Compound  Case  Method  Remark  Binding energy to the surface (negative if bound) [eV]
EtSH adsorbed on α-cristobalite SiO2(101) with 4.9 Si-CH3 per nm²  molecularly adsorbed at 0.61 per nm²  RPBE-D3//r²SCAN+rVV10  not checked against measurements  -0.38